Computed values

Formula; Space group; Case; Method; Remark; Result
hexagonal NaK5Se3; P-62m; -; revPBE+D3(BJ); -; theoretical band gap 1.28 eV
Sr2AlTaO6; P4/mmm; +3.6% shear strain between [001] and [100]; PBE; doubtful; hole mass (harmonic mean over directions) 1.268 m_e
W3MoGe3Si5; Cm; +0.8% uniaxial strain along [001]; PBE; -; "longest distance from W to its first shell of neighbours 2.761 Å; mean transverse strain -0.111 %"
tetragonal NbHfSr2O6; I4/m; -; r2SCAN; -; density of states within about 0.2 eV of the Fermi level 0.263 states/eV per atom